Calculated properties

formula	case	method	²⁷Al quadrupolar coupling constant [MHz]	net spin within the atom's Voronoi cell [electrons]
AlN	Ti_{Al}-Zn_{Al} pair, charge +1, spin 1/2, about Cs symmetry, nucleus: Al with 4 N at 1.87 to 1.90 Å, 1.9 Å from the atom with the most spin, mean of 2 alike	DD-PBE0 on HSE06 geometries	4.80	-0.003